Computed values

Hf$_{2}$Ni$_{3}$Pt$_{3}$ (space group No. 194), Y incorporated on the Hf sublattice (site 2 of 2), 1 in every 12 substituted / r2SCAN+rVV10 / density of states within about 0.4 eV of the Fermi level 0.384 states/eV per atom
Ba3Sr2Ca (space group Cmmm), (100) surface, 16.6 Å film / DFT (PBEsol) / surface energy 0.4 J/m²
Al3In2NAs3Sb (space group Cm) / PET-OMAD-S (machine-learned potential) / transverse speed of sound in a polycrystal 2.538 km/s / elastic Debye temperature 299.0 K
MgN$_{2}$Zr (space group No. 166) / DFT (PBEsol) / bulk modulus 189 GPa
Al$_{4}$LaNb$_{2}$ (space group No. 139), vanadium incorporated on the Nb sublattice, 1 in every 8 substituted / SCAN+rVV10 / density of states within about 0.4 eV of the Fermi level 0.700 states/eV per atom
ordered ZrSe$_{1.5}$Te$_{0.5}$ (space group No. 8), isolated sheet, 1-layer / rVV10 / density of states within about 0.2 eV of the Fermi level 0.157 states/eV per atom
Li$_{2}$PdSb (space group No. 216) / HSE06 hybrid DFT / density of states within about 0.4 eV of the Fermi level 0.266 states/eV per atom
O$_{5}$STa$_{2}$Zn (space group No. 1), middle one of the dopant pairs / DFT-LDA (remark: doubtful: it includes the strain energy of another functional's geometry) / interaction energy of the pair (negative for attraction) 0.360 eV
Sc4Au3In (space group R-3m), (11-20) surface, 9.6 Å film / DFT (PBEsol) / density of states within about 0.2 eV of the Fermi level 0.717 states/eV per atom
Nb2WReSe8 (space group Pmm2), Bi dopant on a Re site (Bi_Re), 1 in 4 / r2SCAN+D3(BJ) / lattice constant a 3.436 Å / lattice constant b 12.80 Å / lattice constant c 5.926 Å / mean distance from the doped site to its 6 nearest neighbours 2.838 Å / change in volume per atom 2.940 %
HgSTe$_{2}$Zn$_{2}$ (space group No. 156), neutral S-on-Te antisite (next to 3 Hg and 1 Zn), 24-atom cell, chemical potentials of the pure elements / DFT (PBEsol) / defect formation energy -0.5 eV
CaPb$_{2}$Te$_{3}$ (space group No. 164), neutral He interstitial, 24-atom cell, chemical potentials of the pure elements / HSE06 hybrid DFT (remark: doubtful: it includes the strain energy of another functional's geometry) / defect formation energy 0.8 eV
Ni5Cu2 (space group C2/m) / DFT (PBEsol) / density of states within about 0.4 eV of the Fermi level 1.377 states/eV per atom / spin polarisation near the Fermi level -48.19 % / largest spin moment on one atom 0.555 μB
ordered AgAlS$_{0.5}$Se$_{1.5}$ (space group No. 5) / rVV10 (remark: doubtful) / hole mass (harmonic mean over directions) 0.414 m_e
Sr3Ta2O7 (space group I4/mmm), Nb substituting for Ta, 1 in 4 / DFT (PBEsol) / density of states within about 0.4 eV of the Fermi level 0.224 states/eV per atom
Cl$_{2}$Mn$_{2}$S (space group No. 12), neutral S-on-Cl antisite, 30-atom cell, chemical potentials of the pure elements / optB88-vdW (remark: doubtful: it includes the strain energy of another functional's geometry) / defect formation energy 1.5 eV
ordered In$_{0.25}$Ga$_{0.75}$As$_{0.75}$Sb$_{0.25}$ (space group No. 160), neutral vacancy on the In sublattice, periodic cell with 32 atoms / r2SCAN meta-GGA / density of states within about 0.4 eV of the Fermi level 0.194 states/eV per atom
Cd2Zn3S2Se3 (space group Imm2) / BEEF-vdW (remark: doubtful: it includes the strain energy of another functional's geometry) / energy of formation -0.7 eV per atom
Ag$_{5}$Sc$_{6}$Sn(001) (space group No. 71), slab thickness = 21.7 Å / r2SCAN meta-GGA / surface energy 1.3 J/m²
CaOS (space group No. 44) / DFT-LDA / volume 17 Å³ per atom
MgOSc$_{2}$(11$\bar{2}$0) (space group No. 160), slab thickness = 8.0 Å / r2SCAN+D3(BJ) / surface energy 1.4 J/m²
CSi$_{2}$Ti$_{2}$V$_{2}$ (space group No. 8) / SG4 (remark: doubtful: it includes the strain energy of another functional's geometry) / energy of mixing from Ti2V2C3 and Ti2V2Si3 in the C2/m structure 73.15 meV/atom
FeNb$_{3}$ (space group No. 123) / r2SCAN meta-GGA (remark: doubtful) / largest spin moment on one atom 2.516 μB
ordered ZnSe$_{0.5}$Te$_{0.5}$ (space group No. 160), neutral Zn-on-Te antisite, 28-atom cell, chemical potentials of the pure elements / DFT-LDA (remark: doubtful: it includes the strain energy of another functional's geometry) / defect formation energy 3.7 eV